First-principles data

Calculations on CdHgSe2 (P3m1) (-4.5% (11-20) biaxial strain) with Stillinger-Weber (force field) yield a cell volume per atom of 26.5 Å3/atom. With PET-OMAD-S+D3(BJ) (machine-learned potential), we obtain for Mg3BiPAs2 (P-6m2) (remark: without LO-TO splitting) a highest-frequency Γ mode without LO–TO splitting of 424 cm-1.